Calculated properties

Formula	Symmetry	Functional	Result
BiAu₂Ag	P4/mmm, tetragonal	r²SCAN	unscreened Drude plasma energy 7.26 eV; smallest principal Drude plasma energy ħω_p 6.99 eV; lowest-energy plasmon 10.62 eV; plasmonic figure of merit −ε′/ε″ at 633 nm 0.45; solar-weighted absorptance of an optically thick sample 28 %; luminous transmittance T_lum for a 10 nm thin film 22 %
Ca3Ni7Al2	R-3m	r²SCAN	unscreened Drude plasma energy 3.02 eV; smallest principal Drude plasma energy ħω_p 2.52 eV; lowest-energy plasmon 8.98 eV; plasmonic figure of merit −ε′/ε″ at 633 nm 0.64; solar-weighted absorptance of an optically thick sample 36 %; luminous transmittance T_lum for a 10 nm thin film 34 %
BaPdScSe3	P21/m	r2SCAN+rVV10	unscreened Drude plasma energy 1.69 eV; smallest principal Drude plasma energy ħω_p 0.90 eV; lowest-energy plasmon 13.31 eV; solar-weighted absorptance of an optically thick sample 73 %; luminous transmittance T_lum for a 10 nm thin film 60 %; energy width ΔE of the hyperbolic window 0.33 eV
Ca6AuSb2	P-62m	r2SCAN+rVV10	unscreened Drude plasma energy 1.66 eV; smallest principal Drude plasma energy ħω_p 0.49 eV; lowest-energy plasmon 11.78 eV; interband absorption edge 0.31 eV; plasmonic figure of merit −ε′/ε″ at 633 nm 0.08; solar-weighted absorptance of an optically thick sample 57 %